compound; symmetry; system; theory; result
L11 PtCu; R-3m; +1.5% biaxial strain in the (11-20) plane; HSE06; "N(E) within ~0.2 eV of EF 0.306 states/eV per atom; average band velocity magnitude at EF 10.55 10⁵ m/s; total energy per atom referenced to zero strain 7.131 meV atom⁻¹; mean in-plane stress σ∥ (positive = tensile) 5.448 GPa"
B32 lithium aluminide; -; -; LDA; "N(E) within ~0.2 eV of EF 0.200 states/eV per atom; average band velocity magnitude at EF 5.359 10⁵ m/s"
CN3Zr4; #221; -; LDA (VWN); N(E) within ~0.2 eV of EF 0.295 states/eV per atom
MoMn4; I4/m; -; GGA-PBEsol; "N(E) within ~0.2 eV of EF 1.355 states/eV per atom; spin polarisation near the Fermi level 43.16 %; G_Hill 88.31 GPa; polycrystalline Young's modulus (Hill) 238.1 GPa; single-crystal elastic constant C11 375.0 GPa; single-crystal elastic constant C12 180.2 GPa"
CuNi2Co3; P4/mmm; on the lattice of PtNi2Co3; WC; "N(E) within ~0.2 eV of EF 1.282 states/eV per atom; spin polarisation near the Fermi level -75.47 %; largest local spin magnetic moment μ_spin 1.801 μB"
TiMo5; Cmmm; on the lattice of VMo5; GGA-PBEsol; N(E) within ~0.2 eV of EF 0.461 states/eV per atom
dicobalt nitride (Co2N); #58; +2.4% equibiaxial strain in (001); LDA; "N(E) within ~0.2 eV of EF 0.861 states/eV per atom; total energy per atom referenced to zero strain 11.98 meV atom⁻¹; mean in-plane stress σ∥ (positive = tensile) 9.153 GPa"
Y3PdZn2 intermetallic; #123; -; HSE06; "N(E) within ~0.2 eV of EF 0.522 states/eV per atom; G_Hill 35.50 GPa; polycrystalline Young's modulus (Hill) 90.86 GPa; single-crystal elastic constant C11 113.5 GPa; single-crystal elastic constant C12 51.12 GPa; single-crystal elastic constant C13 47.14 GPa"